{"formula": "a-SiO₂ surface, F surface density 4.1 nm⁻²", "case": "ligand transfer F* + Ga(CH3)3 → CH3* + GaF(CH3)2, which hands CH3 to a top Si atom (originally bonded to 3 O and 1 F), 1.45 nm² cell", "xc": "r2SCAN+rVV10", "remark": "not checked against measurements; one patch of a glass that a learned potential made; the surface is metastable, as it has a lower form", "reactant adsorption energy before reaction (negative means binding) [eV]": -0.62, "ΔE_rxn (separated reactants → separated products) [eV]": 0.06, "ΔE from separated reactants to adsorbed products, prior to desorption [eV]": -0.54, "desorption energy of the volatile product [eV]": 0.61}
{"formula": "a-Si₃N₄ surface at coverages of 4.3 nm⁻² for NH₂ and 4.3 nm⁻² for NH", "case": "etch step (*N)3Si(NH2) + HF(g) → (*N)3SiF + NH3(g) (HF replacing NH2, with a neighbouring group of the surface as the proton's relay), at the Si that starts bonded to N at 1.72, N at 1.75, N at 1.77 and N at 1.77 Å, whose 1.72 Å bond breaks, 1.16 nm² cell", "xc": "HSE06-D3(BJ)//r2SCAN+rVV10 with a ωB97M-V cluster correction", "remark": "not checked against measurements; one patch of a glass that a learned potential made; one site of one small amorphous model; the surface is metastable, as it has a lower form", "E_ads of the reactant (negative if bound) [eV]": -0.87}